Calculated properties

trigonal Bi₂BaO₆ in #162, (101̄1) slab, thickness t = 14.8 Å; hybrid DFT (HSE06); IP 7.82 eV
monoclinic MoYN₃ in #11, (110) slab, thickness t = 6.0 Å; hybrid DFT (HSE06); E_surf 0.87 J/m²
monoclinic Sr₄BaO₅ in #12; hybrid DFT (HSE06); calculated band gap 4.40 eV
cubic barium zirconium oxide; DFT (r2SCAN); calculated band gap 3.73 eV [experiment: band gap 5.3 eV (cubic perovskite)]
tetragonal PdKCsH₂ in #107, neutral antisite K on the Cs sublattice, cell size N_atoms = 25; MS-PBEl; calculated maximum gap around the Fermi energy 1.246 eV; calculated E_LUMO − E_HOMO 1.246 eV
monoclinic Al₂Ga₃In₃Sb₈ in #8, neutral F interstitial, 48-atom cell, μi = μi(pure element); PET-MAD-S 1.6 (machine-learned potential); ΔEf -2.58 eV
monoclinic GaInCdO₄ in #8, neutral O vacancy (next to 1 Cd, 1 Ga and 2 In), 28-atom cell, μi = μi(pure element); DFT-LDA (remark: doubtful: it includes the strain energy of another functional's geometry); ΔEf 3.57 eV
RuB2 in Pmmn, Si substituting for Ru, 6.25% Si; EV93; N(E) within ~0.4 eV of EF 0.261 states/eV per atom
CaY2O4 in Cmcm; DFT (r2SCAN); Voigt–Reuss–Hill shear modulus 54.34 GPa; Young's modulus (Voigt–Reuss–Hill average) 143.2 GPa; Poisson's ratio (Hill) 0.317; polycrystalline longitudinal elastic wave velocity vl 6.550 km s⁻¹; shear sound speed (polycrystalline) 3.388 km s⁻¹; Debye temperature from elastic constants 467.1 K
Sn2Si5C in Pm; HISS; N(E) within ~0.4 eV of EF 0.137 states/eV per atom
CoAuCuSn3 in P-3m1; DFT-LDA (remark: doubtful: it includes the strain energy of another functional's geometry); E_f -0.16 eV/atom
trigonal molybdenum mononitride in #159, Pt substituting for Mo (site 1 of 2), 1-in-24 replacement; DFT (r2SCAN); N(E) within ~0.4 eV of EF 0.357 states/eV per atom